Calculated properties

Crystal & System & Method & Remark & Result \\
\hline
H_i in the Ru(0001)-electrode/amorphous SiO2/Ru(0001)-electrode stack with 1.1 nm⁻² of excess O & 1.1 Å from the outermost atomic plane of the electrode at interface 1, 10.5×10¹³ cm⁻² & LAK & one site in one model & change in the electrode's Bader electron count caused by the defect -0.67; QTAIM atomic charge of H -0.73 e \\
fluorine on oxygen's site in a stack of monoclinic HfO2(010) sandwiched between TiN(001) electrodes & 2.1 angstrom from the electrode's outer atomic plane at interface no. 1, bonding partners 3 Hf and 1 Ti, 9.4×10¹³ per square centimetre & LAK & one site in one model; includes another atom's leaving its site & change in the electrode's Bader electron count caused by the defect 0.52; QTAIM atomic charge of F -0.80 e \\
Si on Hf's site in a stack of monoclinic HfO2(010) between W(110) electrodes & 2.8 Å from the electrode's outer plane at interface 1, at a site bonded to 5 O, 9.4×10¹³ per cm² & LAK & one site in one model; includes another atom's leaving its site & change in the electrode's Bader electron count caused by the defect -0.70; QTAIM atomic charge of Si 2.23 e \\
interstitial O in a metal/insulator/metal stack of amorphous Al2O3 between Mo(110) electrodes, with 6.2 more O per nm² & 1.1 Å from the outermost atomic plane of the electrode at interface 2, 8.9×10¹³ cm⁻² & DFT (r2SCAN) & one site in one model & change in the electrode's Bader electron count caused by the defect -1.06; length of the shortest bond formed by the O atom, with Al 1.86 Å; QTAIM atomic charge of O -1.34 e \\
La on Hf's site in a stack of amorphous HfO2 and amorphous SiO2 between TiN(001) electrodes with 1.7 more O per nm² & interface 1 (electrode/a-HfO2), 2.9 Å from the electrode's outer plane, site bound to 1 N + 6 O, 8.6×10¹³ /cm² & hybrid DFT (HSE06) & one site in one model & change in the electrode's Bader electron count caused by the defect -0.50; QTAIM atomic charge of La 2.13 e \\
an O vacancy in a stack of amorphous ZrO2 between TiN(001) electrodes & 7.9 Å from the electrode's outer plane at interface 1, in the amorphous ZrO2, at a site bonded to 4 Zr, 8.6×10¹³ per cm² & LAK & one site in one model; only metastable here & change in the electrode's Bader electron count caused by the defect 0.58 \\
Zr-site La in the TiN(111)/o-phase Hf0.5Zr0.5O2/TiN(111) capacitor enriched in O by 5.6 atoms/nm² & 2.9 Å off the electrode's outermost plane at interface 2, site: 6 O, 6.3×10¹³ per cm² & DFT (PBEsol) & one site in one model & change in the electrode's Bader electron count caused by the defect -0.34; QTAIM atomic charge of La 2.04 e \\
an O vacancy in a stack of monoclinic HfO2(010) between Pt(111) electrodes & 4.5 Å from the electrode's outer plane at interface 2, in the monoclinic HfO2, at a site bonded to 3 Hf, 9.4×10¹³ per cm² & DFT (r2SCAN) & one site in one model & change in the electrode's Bader electron count caused by the defect 0.88; shortest distance across the vacancy, Hf-Hf 3.62 Å \\
an O vacancy in a stack of amorphous Al2O3 between TaN(001) electrodes & 2.1 Å from the electrode's outer plane at interface 2, at a site bonded to 3 Al + 1 Ta, 8.0×10¹³ per cm² & LAK & one site in one model; the defect moves or rebonds away from this site & change in the electrode's Bader electron count caused by the defect 1.27 \\
H-for-O substitution in the Ti3AlC(001)/a-HfO2/Ti3AlC(001) stack & 1.8 angstrom from the electrode's outer atomic plane at interface no. 1, bonding partners 1 Al and 2 Hf, 7.2×10¹³ per square centimetre & DFT (r2SCAN) & one site in one model & change in the electrode's Bader electron count caused by the defect 0.41; length of the shortest bond formed by the H atom, with Al 1.92 Å; QTAIM atomic charge of H -0.79 e \\